{"compound": "BaSrZrSnO6", "space_group": "F-43m", "system": "+2.4% biaxial strain in the (001) plane", "method": "rigid-ion Morse (force field)", "E(ε) − E(0) [meV atom⁻¹]": 16.57, "mean in-plane stress σ∥ (positive = tensile) [GPa]": 7.384}
{"compound": "MgAl2HfO6", "space_group": "R32", "method": "DFT-PBEsol", "conduction-band effective mass [m0]": 0.48}
{"compound": "Sn2SiC", "space_group": "P-6m2", "method": "rev-vdW-DF2", "density of states within about 0.2 eV of the Fermi energy [states/eV per atom]": 0.651, "average electron speed at the Fermi level [10⁵ m/s]": 5.300}
{"compound": "Li2BiNbO6", "space_group": "Amm2", "system": "+3% uniaxial strain along [010]", "method": "B3LYP", "calculated minimum direct band gap [eV]": 2.240}
{"compound": "tetragonal PbTiO3", "space_group": "P4mm", "system": "+1.6% uniaxial strain along [001], other dimensions held", "method": "DFT-PBE", "static εr": 31.1, "observed": "unstrained PbTiO3 (P4mm): static permittivity = 210 (298 K)"}
{"compound": "indium triiodide", "system": "free-standing 2D crystal", "method": "BLYP", "remark": "without LO-TO splitting", "top zone-centre optical mode [cm⁻¹]": 159}
{"compound": "BiNbTe4", "space_group": "P21/m", "method": "revTPSS", "density of states within about 0.4 eV of the Fermi energy [states/eV per atom]": 0.641}
{"compound": "trigonal barium silicide", "method": "WC", "remark": "doubtful", "average electron speed at the Fermi level [10⁵ m/s]": 5.730}